DFT results

HSE06 on r2SCAN+rVV10 geometries gives antipolar orthorhombic ZrO₂ (Pbca) with 6.25 cat.% Y, 6.25 cat.% Gd and charge-compensating oxygen vacancies (3.12% of O sites) (stress-free, one quasi-random Zr28Y2Gd2O62 cell) (remark: not checked against measurements; 4f levels left out) a calculated energy gap (counting any defect levels) of 5.24 eV.
r2SCAN gives antipolar o-HfO₂ (Pbca) doped with 12.5 cat.% Ta and with N on 6.25% of the anion sites (stress-free, one quasi-random Hf28Ta4O60N4 cell) (remark: not checked against measurements) a calculated energy gap (counting any defect levels) of 3.34 eV.
LDA predicts that B-doped layered hexagonal GaN (4.17% of cation sites, layers held flat) (stress-free, one quasi-random Ga46B2N48 cell) (remark: the same calculation in HSE06 missed its lab check) has a calculated energy gap (counting any defect levels) of 1.89 eV.
HSE06 on r2SCAN+rVV10 geometries predicts that tetragonal (P42/nmc) HfO2 with Ba on 3.12% of the cation sites and compensating vacancies on 1.56% of the O sites (clamped to the polar phase's (111) plane at +2% biaxial strain, in its own lowest orientation, one quasi-random Hf31BaO63 cell) (remark: not checked against measurements; the tetragonal cell is distorted, and is tetragonal only on average) has a calculated energy gap (counting any defect levels) of 5.89 eV.
HSE06 on r2SCAN+rVV10 geometries predicts that (Sr, Sn)-codoped w-GaN with Sr on 8.33% and Sn on 8.33% of cation sites (stress-free, one quasi-random Ga40Sr4Sn4N48 cell, lowest unconstrained path found for polarization reversal in 48 formula units) has a calculated energy gap (at the transition state) of 2.00 eV.
HSE06 on r2SCAN+rVV10 geometries predicts that rock-salt Al₀.₇₅Sc₀.₂₅N with 6.25% of the cations replaced by Mg and 2.08% of the N atoms removed for charge neutrality (stress-free, one quasi-random Al33Sc12Mg3N47 cell) (remark: this method missed its lab check) has a calculated energy gap (counting any defect levels) of 1.84 eV.
HSE06 on r2SCAN+rVV10 geometries predicts that tetragonal HfO₂:Zr (P42/nmc, Zr at 25% of cations) (stress-free, one quasi-random Hf24Zr8O64 cell) has a calculated energy gap (counting any defect levels) of 6.12 eV.
optB86b-vdW predicts that a bilayer of α-In2Se3-type Ga2Se3 (fourfold side down) on α-In2Se3-type Ga2Se3 (fourfold side up) in AcBbA BaAcB stacking (sites lettered from the bottom, anions in capitals) (remark: not checked against measurements) has a calculated energy gap of 0.75 eV.
rev-vdW-DF2 with spin-orbit coupling gives a two-layer WSe₂/MoSSe heterostack (bottom to top: WSe₂, then S-Mo-Se, on sites AbA BaB) (sites lettered from the bottom, anions in capitals, strained to a common lattice) (remark: not checked against measurements) a calculated energy gap of 0.44 eV.
r2SCAN+rVV10 predicts that anatase TiO₂:Y,Cl (1 Y replacing Ti, 1 Cl replacing O, 8-formula-unit cell) (lowest arrangement found, stress-free, space group Cm) (remark: not checked against measurements; functionals give different space groups) has a calculated energy gap of 2.70 eV.
HSE06 on r2SCAN+rVV10 geometries predicts that monolayer H-MoTe2 on a polar monolayer of α-In2Se3-type Ga2S3 (1×1 on 1×1 cells, the polar layer strained to fit, the polar layer's dipole away from H-MoTe2, which lies on its sixfold side) (remark: not checked against measurements) has a calculated energy gap of 0.60 eV.
LDA predicts that Si-alloyed polar Pca2₁ ZrO₂ with Si on 6.25% of cation sites (clamped to the polar phase's (111) plane at 0% biaxial strain, in its own lowest orientation, one quasi-random Zr30Si2O64 cell) (remark: not checked against measurements) has a calculated energy gap (counting any defect levels) of 3.76 eV.